Calculated properties

- AgAlTe<sub>4</sub>Zn<sub>2</sub> (I-4): r2SCAN+rVV10 heat of formation -0.45 eV per atom
- KPt2S3 (R-3m): r2SCAN+rVV10 bulk modulus B<sub>0</sub> 41 GPa
- AgInSe<sub>3</sub>Zn (Cm): DFT-r2SCAN high-frequency dielectric constant ε<sub>∞</sub> (r2SCAN) 7.84
- B<sub>3</sub>O<sub>6</sub>Sc (Ibam): DFT-r2SCAN bulk modulus B<sub>0</sub> 166 GPa
- Tm2S3 (P21/m): a fit to the RPA's screening (on r2SCAN's bands) range-separation parameter 1.30 Å⁻¹
- GeSi<sub>7</sub> (100) surface (P-43m): RPBE (remark: on (100), next to Si) E<sub>ads</sub>(dissociated H<sub>2</sub>, adjacent fragments, RPBE) -1.68 eV
- GaRuV<sub>6</sub> (P4/mmm): DFT-r2SCAN (remark: the magnetic order is undecided) net spin moment 0.03 μB per atom
- Ba<sub>4</sub>GeP<sub>4</sub> (P-43n): r2SCAN+rVV10 atomic volume 31.2 A^3/atom